Computed values

CaRhSn2 (Cmcm)
functional: r²SCAN
D_calc: 7.11 g/cc
energy above the lowest-energy combination of other phases: -32 meV per atom
atomization energy per atom: 4.21 eV/atom
D(EF): 0.35 per eV per atom

Pt2NiGe (I4/mcm)
functional: r²SCAN
E_f: -0.3 eV/atom

NaLi4Sb (P-3m1), no spin
functional: r²SCAN
D_calc: 2.34 g/cc
atomization energy per atom: 2.06 eV/atom
D(EF): 0.102 per eV per atom

Cu6S5 (R-3), spin-unpolarized
functional: r²SCAN
V/N: 17 Å3/atom

Y2TlC (P63/mmc)
functional: r2SCAN+rVV10
magnetization M: 0.0 Bohr magnetons per atom

Li3FeF6 (R3), double counting: following, kelvin: 600
functional: PBEsol+DMFT at 600 K, paramagnetic
DMFT bandgap Eg in the PM phase: 6.0 eV
largest long-time local moment (z component, paramagnetic DMFT): 4.8 Bohr magnetons
maximum DMFT instantaneous local moment √⟨m_z²⟩: 4.83 Bohr magnetons

Ti3NiH (P42/mmc)
functional: r²SCAN
remark: the magnetic order is undecided
magnetization M: 0.0 Bohr magnetons per atom

Ge2P2S6 (C2/m)
functional: r2SCAN+rVV10
E_f: -0.3 eV/atom

Cs4ZnGe3Cl12 (Cm)
functional: r2SCAN+rVV10
calculated electronic band gap: 2.4 eV

Cd2SnBr6 (P-31m)
functional: r²SCAN
E_f: -1.0 eV/atom

NaPd3H (Pm-3m), compare: mixture
functional: DFT-LDA
calculated LDA band gap: 0.00 eV

6R-PbI2
functional: rev-vdW-DF2
D_calc: 5.97 g/cc
energy above the lowest-energy combination of other phases: -632 meV per atom
observed: PbI2 (hexagonal (brucite type), P-3m1): density = 6.16 g/cm³